We ran rev-vdW-DF2 on an ordered monolayer of the sulfonic acid C6H6O3S (R-SO3H → RSO3* + H*, R = phenyl, H* on a surface anion) on bare β-Ga2O3(010) (1.46 molecules per nm², 1 per cell) and found that its mean number of bonds to the surface is 2 per molecule and its mean bond length from the molecule's O to the surface's Ga is 1.95 Å.
When an ordered monolayer of the carboxylic acid C3H6O2 (R-COOH → RCOO* + ½ H2, R = ethyl) on bare RuAl(110) (3.19 molecules per nm², 2 per cell) is calculated with rev-vdW-DF2 (remark: r2SCAN+rVV10's magnetism here may be an artefact), the mean number of bonds to the surface is 2 per molecule and the mean bond length from the molecule's O to the surface's Ru is 2.11 Å.
When an ordered monolayer of the phosphonic acid C7H9O3P (R-PO(OH)2 → RPO3H* + H*, R = benzyl, H* on a surface anion) on bare rutile SnO2(110) (2.33 molecules per nm², 1 per cell) is calculated with rev-vdW-DF2 (remark: sensitive to the slab's thickness; protons moved, so the layer isn't quite the equation's product), the mean number of bonds to the surface is 2 per molecule and the mean bond length from the molecule's O to the surface's Sn is 2.06 Å.